DFT results

When a Zn atom (bonded to 4 O at 1.90 to 2.10 Å) in InGaZnO$_4$ (amorphous, low density, 4.75 g/cm³) (quenched structure 1, no defects) is calculated with r2SCAN with semicore states (remark: such values missed their lab check; a learned potential made the glass), the ⁶⁷Zn C_Q is 28.4 MHz.